Relaxed structures from a DFT study of W on Ga's site in Ga3AlP4 (P-43m)

They can include metastable forms and reference structures, such as a clean host or a free molecule. Learned potentials proposed many of the starting structures, and made any amorphous part.

A periodic cell (Al6Ga17P24W, charge -1), relaxed in DD-RSH-CAM with forces of up to 0.11 eV/Å left:
48
Lattice="-5.4595 -5.4595 5.4595 -5.4595 5.4595 5.4595 -5.4595 0 -10.9189" pbc="T T T"
P -6.82 -1.36 -9.555
Ga -8.187 -0.002 -8.165
P -9.562 -1.362 -6.806
P -6.813 1.381 -6.83
Ga -8.177 -2.741 -5.46
Al -5.471 0.004 -5.467
Ga -8.197 2.719 -5.457
Al -10.906 -5.455 -5.449
P -9.565 -4.076 -4.086
P -12.262 -1.382 -4.073
P -6.81 -1.362 -4.096
P -9.562 1.355 -4.089
P -4.088 1.355 -4.107
W -10.919 -2.74 -2.73
Ga -5.464 -2.73 -2.719
Ga -8.186 -0.006 -2.719
Ga -2.726 0.002 -2.731
Ga -10.916 2.729 -2.728
P -9.579 -1.383 -1.386
P -4.097 -1.357 -1.355
P -12.271 1.357 -1.368
P -6.805 1.371 -1.367
P -9.554 4.101 -1.361
Ga -8.191 -2.717 -0.011
Al -10.903 -0.001 -0.01
Al -5.46 0.004 0.005
Ga -8.188 2.731 -0.006
P -12.272 -1.362 1.35
P -6.82 -1.364 1.365
P -9.559 1.37 1.368
P -4.093 1.352 1.356
P -6.813 4.1 1.356
Ga -10.908 -2.728 2.71
Ga -5.464 -2.727 2.746
Ga -13.647 0 2.706
Ga -8.187 0.003 2.728
Ga -5.448 2.729 2.721
P -6.824 -4.103 4.105
P -9.555 -1.364 4.092
P -12.279 1.352 4.104
P -6.815 1.367 4.091
P -4.105 4.099 4.1
Ga -8.182 -2.716 5.466
Al -10.913 0.004 5.455
Al -5.471 -0.002 5.472
Ga -8.184 2.731 5.464
P -9.567 1.372 6.826
Ga -8.189 -0.003 8.179

A periodic cell (Al6Ga17P24W, charge -2, net moment 3 μB), relaxed in DD-RSH-CAM:
48
Lattice="-5.4595 -5.4595 5.4595 -5.4595 5.4595 5.4595 -5.4595 0 -10.9189" pbc="T T T"
P -6.813 -1.326 -9.544
Ga -8.186 0.032 -8.148
P -9.547 -1.372 -6.811
P -6.838 1.405 -6.798
Ga -8.148 -2.753 -5.484
Al -5.457 0.042 -5.486
Ga -8.215 2.716 -5.455
Al -10.906 -5.411 -5.442
Al -10.917 -0.035 -5.437
P -9.548 -4.023 -4.127
P -6.796 -1.353 -4.126
P -9.563 1.338 -4.083
W -10.917 -2.733 -2.714
Ga -5.453 -2.717 -2.746
Ga -8.179 -0.03 -2.717
Ga -2.724 0.009 -2.74
Ga -10.911 2.723 -2.742
P -9.525 -1.399 -1.354
P -4.093 -1.35 -1.361
P -12.253 1.336 -1.399
P -6.8 1.391 -1.386
P -9.552 4.135 -1.393
Ga -8.155 -2.707 0.002
Al -10.898 -0.029 -0.039
Al -5.455 0.028 -0.004
Ga -8.188 2.76 -0.037
P -9.537 -4.086 1.349
P -12.28 -1.358 1.333
P -9.551 1.38 1.333
P -6.808 4.111 1.345
P -6.795 -1.333 1.378
P -4.092 1.373 1.355
Ga -10.907 -2.702 2.695
Ga -5.456 -2.714 2.744
Ga -13.649 0.045 2.666
Ga -8.178 0.038 2.72
Ga -5.446 2.744 2.728
P -6.828 -4.092 4.091
P -9.563 -1.331 4.063
P -12.267 1.371 4.086
P -6.802 1.376 4.107
Ga -8.199 -2.706 5.437
Al -10.908 0.026 5.443
Ga -8.169 2.755 5.473
P -6.812 -1.419 6.795
P -9.557 1.385 6.822
Ga -8.17 -0.035 8.143
P -9.565 -1.343 9.565

A periodic cell (Al6Ga17P24W, charge -2, net moment 1 μB), relaxed in DD-RSH-CAM with forces of up to 0.16 eV/Å left:
48
Lattice="-5.4595 -5.4595 5.4595 -5.4595 5.4595 5.4595 -5.4595 0 -10.9189" pbc="T T T"
P -6.81 -1.334 -9.559
Ga -8.193 0.002 -8.162
P -6.834 1.382 -6.808
Ga -8.171 -2.729 -5.476
Al -5.473 0.012 -5.465
Ga -8.189 2.737 -5.461
Al -10.922 -0.011 -5.427
P -9.541 -4.055 -4.115
P -12.225 -1.397 -4.066
P -6.815 -1.354 -4.101
P -9.556 1.37 -4.091
W -10.924 -2.785 -2.729
Ga -5.457 -2.72 -2.735
Ga -8.203 -0.014 -2.717
Ga -2.72 0.022 -2.74
Ga -10.91 2.737 -2.738
P -9.596 -1.402 -1.421
P -4.092 -1.345 -1.365
P -12.26 1.367 -1.386
P -6.807 1.389 -1.381
P -9.552 4.127 -1.376
Al -10.89 -0.012 -0.051
Ga -8.191 -2.691 -0.034
Al -16.346 0.018 -0.005
Al -5.453 0.031 -0.011
Ga -8.187 2.75 -0.02
P -9.538 -4.088 1.339
P -12.253 -1.354 1.335
P -6.815 -1.338 1.349
P -9.559 1.378 1.346
P -4.088 1.366 1.348
P -6.805 4.114 1.347
Ga -10.898 -2.715 2.708
Ga -5.464 -2.714 2.729
Ga -13.635 0.013 2.682
Ga -8.178 0.037 2.719
Ga -5.441 2.743 2.718
P -6.823 -4.086 4.1
P -4.111 -1.36 4.11
P -9.547 -1.337 4.084
P -12.268 1.364 4.095
P -6.797 1.378 4.093
Ga -8.172 -2.687 5.467
Al -10.904 0.03 5.452
Ga -8.17 2.75 5.457
P -9.551 1.39 6.82
Ga -8.156 -0.012 8.152
P -9.545 -1.348 9.546

A periodic cell (Al6Ga17P24W, net moment 3 μB), relaxed in DD-RSH-CAM:
48
Lattice="-5.4595 -5.4595 5.4595 -5.4595 5.4595 5.4595 -5.4595 0 -10.9189" pbc="T T T"
P -6.811 -1.342 -9.556
P -6.9 1.361 -6.728
Ga -8.139 -2.712 -5.513
Al -10.908 -0.007 -5.458
Al -5.457 0.001 -5.438
Ga -8.239 2.755 -5.403
P -9.505 -4.054 -4.158
P -12.238 -1.387 -4.087
P -6.812 -1.372 -4.093
P -9.577 1.353 -4.073
W -10.943 -2.833 -2.704
Ga -13.636 -0.017 -2.734
Ga -8.186 -0.012 -2.733
Ga -2.728 -0.001 -2.73
Ga -10.917 2.736 -2.728
P -9.578 -1.387 -1.389
P -4.093 -1.361 -1.356
P -12.255 1.351 -1.385
P -6.82 1.364 -1.37
P -9.561 4.118 -1.364
Ga -8.187 -2.729 -0.001
Al -10.917 -0.012 -0.01
Al -5.458 0.007 -0.005
Ga -8.191 2.735 -0.012
P -9.552 -4.093 1.365
P -12.274 -1.357 1.368
P -6.822 -1.353 1.355
P -9.556 1.36 1.352
P -4.097 1.365 1.358
P -6.821 4.1 1.354
Ga -10.91 -2.724 2.735
Ga -5.462 -2.731 2.721
Ga -13.644 0.012 2.724
Ga -8.183 0.01 2.728
Ga -2.741 -0.002 2.729
Ga -10.91 2.724 2.734
Ga -5.462 2.733 2.726
P -6.823 -4.094 4.094
P -4.103 -1.368 4.092
P -9.548 -1.35 4.101
P -12.276 1.361 4.103
P -6.812 1.364 4.102
P -4.102 4.101 4.097
Al -5.454 -5.444 5.45
Ga -8.186 -2.728 5.456
Al -10.914 0.005 5.463
Ga -8.179 2.736 5.466
P -9.547 1.36 6.825

A periodic cell (Al6Ga17P24W, net moment 1 μB), relaxed in DD-RSH-CAM with forces of up to 0.17 eV/Å left:
48
Lattice="-5.4595 -5.4595 5.4595 -5.4595 5.4595 5.4595 -5.4595 0 -10.9189" pbc="T T T"
Ga -8.192 -0.013 -8.185
P -6.812 1.374 -6.833
P -9.565 4.106 -6.811
Ga -8.177 -2.725 -5.467
Al -10.913 0.004 -5.457
Al -5.445 0.003 -5.463
Ga -8.197 2.735 -5.45
P -9.564 -4.085 -4.082
P -12.276 -1.369 -4.077
P -6.813 -1.352 -4.105
P -9.56 1.359 -4.094
P -4.087 1.357 -4.101
W -10.919 -2.73 -2.731
Ga -5.46 -2.729 -2.731
Ga -8.17 0.015 -2.729
Ga -2.725 -0.004 -2.731
Ga -10.916 2.734 -2.729
P -9.565 -1.37 -1.379
P -4.098 -1.361 -1.362
P -12.274 1.361 -1.365
P -6.801 1.371 -1.362
P -9.551 4.093 -1.356
Ga -8.18 -2.735 -0.001
Al -10.923 0.005 0.001
Al -5.457 -0.001 0.001
Al -0.012 0.002 0.006
Ga -8.182 2.726 0.001
P -12.269 -1.364 1.359
P -6.822 -1.362 1.358
P -9.556 1.36 1.362
P -4.097 1.353 1.363
P -6.812 4.096 1.361
Ga -10.903 -2.729 2.723
Ga -5.467 -2.728 2.734
Ga -13.642 -0.012 2.725
Ga -8.188 -0.004 2.727
Ga -5.454 2.727 2.731
P -6.822 -4.101 4.1
P -9.552 -1.361 4.101
P -4.105 -1.363 4.105
P -12.276 1.354 4.095
P -6.819 1.358 4.096
Ga -8.192 -2.735 5.457
Al -10.917 0 5.458
Ga -8.191 2.726 5.457
P -9.57 1.371 6.82
P -6.824 4.091 6.818
Ga -8.206 0.015 8.191
